DFT results

| Formula | Space group | System | Method | Remark | Result | experiment |
|---|---|---|---|---|---|---|
| Co1 Ge2 Ni1 Si2 | R3m, no. 160 | Pd$_\text{Co}$ center, 1/4 substitution | SevenNet-0 (machine-learned potential) | - | energy of substitution 0.4 eV | - |
| LaCuSb$_{2}$ (lanthanum copper antimonide) | P4/nmm, no. 129 | - | PET-MAD-S 1.6 (machine-learned potential) | - | atomic volume 25 Å^3/atom | - |
| LiZnPS4 | I-4 | (100) surface, 5.7 Å film | DFT (PBE) | doubtful: it includes the strain energy of another functional's geometry | specific surface energy 0.3 J/m2 | - |
| PdPtAs$_{4}$ (palladium platinum arsenide) | P$\bar{1}$, no. 2 | - | r2SCAN meta-GGA | - | atomic volume 20 Å^3/atom | - |
| CaCdF$_{4}$ (calcium cadmium fluoride) | Pmmn, no. 59 | (100)-oriented surface, 7.8 Å slab | PBE+D3 | - | electron affinity (EA) 3.3 eV | - |
| Hf$_{2}$CoCuGe$_{2}$ (hafnium cobalt copper germanide) | R3m, no. 160 | (11$\bar{2}$0)-oriented surface, 4.1 Å slab | DFT (PBEsol) | - | ionization potential (IP) 4.1 eV | - |
| ordered Ga$_{0.5}$Al$_{0.5}$P (11$\bar{2}$0) surface | P3m1, no. 156 | 7.8 Å slab | HSE06@PBE | - | electron affinity (EA) 3.6 eV | - |
| Ag2CuSn | Pmm2 | - | r2SCAN meta-GGA | - | D(E) averaged from about 0.4 eV below to about 0.4 eV above E$_{F}$ 0.256 states/eV per atom | - |
| LiGaSe2 | Pna21 | I substituting for Se (site 1 of 2), 1 in 16 | PET-OMat-S (machine-learned potential) | - | energy of substitution 0.8 eV | - |
| zircon-type lutetium orthovanadate (110) surface | I4$_{1}$/amd, no. 141 | 7.4 Å slab | HSE06 hybrid DFT | - | calculated electronic band gap 4.2 eV | bulk LuVO4 (I41/amd): band gap = 3.8 eV (single crystal) |
| Zr2N | P42/mnm | - | DFT (PBEsol) | - | atomic volume 16 Å^3/atom | - |
| Ba$_{2}$MoWO$_{8}$ (barium molybdenum tungsten oxide) | I$\bar{4}$, no. 82 | - | PET-OMAD-S (machine-learned potential) | - | arithmetic mean of the Voigt and Reuss shear moduli 24.53 GPa; polycrystalline Young's modulus (Hill) 64.76 GPa; elastic stiffness coefficient c$_{11}$ 93.44 GPa; elastic stiffness coefficient c$_{12}$ 55.24 GPa; elastic stiffness coefficient c$_{13}$ 41.75 GPa; elastic stiffness coefficient c$_{33}$ 80.70 GPa | - |
| FeWCoNi | Cmme | - | DFT (PBEsol) | - | magnetic moment per atom 0.5 Bohr magnetons per atom | - |
| EuRh$_{2}$As$_{2}$ (europium rhodium arsenide) | I4/mmm, no. 139 | - | r2SCAN meta-GGA | doubtful: it includes the strain energy of another functional's geometry | enthalpy of formation -0.9 eV/atom | - |
| Cu-Zn-Pd compound Cu$_{3}$Zn$_{2}$Pd | P$\bar{3}$m1, no. 164 | - | DFT (PBEsol) | - | bulk elastic modulus 150 GPa | - |
| ordered Ge$_{0.4}$Si$_{0.6}$ (110) surface | C2/m, no. 12 | H-terminated 7.7 Å slab | TPSS | - | ionization potential (IP) 4.9 eV | - |
| Fe-Pt-Ni compound FePtNi$_{6}$ | Fm$\bar{3}$m, no. 225 | Co$_\text{Pt}$ center, 1/4 substitution | DFT (PBEsol) | - | D(E) averaged from about 0.4 eV below to about 0.4 eV above E$_{F}$ 1.178 states/eV per atom; spin polarisation near the Fermi level -54.87 %; net μ$_{spin}$ per cell 28.23 Bohr magnetons; largest single-site spin moment (m$_{max}$) 2.960 Bohr magnetons | - |
| InAl2P3 | Cmc21 | (100) surface, 17.9 Å film | rev-vdW-DF2 | - | ionization potential (IP) 5.7 eV | - |
| tantalum carbide (TaC) | P6$_{3}$mc, no. 186 | neutral V$_\text{Ta}$ center (site 2 of 2), supercell of 32 atoms, under tantalum-rich conditions | DFT (PBE) | - | formation energy E$_{f}$ 3.9 eV | - |
| ReO3-type molybdenum(VI) oxide | Pm$\bar{3}$m, no. 221 | neutral Cu$_\text{i}$ center, 32-atom host supercell | AM05 | - | D(E) averaged from about 0.4 eV below to about 0.4 eV above E$_{F}$ 0.257 states/eV per atom | - |
| C3 Ge2 Si3 (110) surface | Fmm2, no. 42 | 7.1 Å slab | DFT (PBE) | doubtful: it includes the strain energy of another functional's geometry | specific surface energy 1.6 J/m2 | - |
| ferrous chloride (FeCl$_{2}$) | P4$_{2}$/mnm, no. 136 | - | DFT-LDA | not the ground state | D(E) averaged from about 0.2 eV below to about 0.2 eV above E$_{F}$ 1.036 states/eV per atom; spin polarisation near the Fermi level -97.13 %; largest single-site spin moment (m$_{max}$) 3.497 Bohr magnetons | FeCl2 (hexagonal, R-3m): ordered moment = 4.4 μB (for Fe, neutron diffraction) |
| Mg2AlIn3S8 | R-3m | - | DFT-LDA | doubtful: it includes the strain energy of another functional's geometry | formation energy referenced to the Fd$\bar{3}$m phases of MgIn$_{2}$S$_{4}$ and MgAl$_{2}$S$_{4}$ 10.96 meV/atom | - |
| Nb1 P1 Se1 (100) surface | Immm, no. 71 | 8.6 Å slab | PET-OMat-S (machine-learned potential) | - | specific surface energy 1.1 J/m2 | - |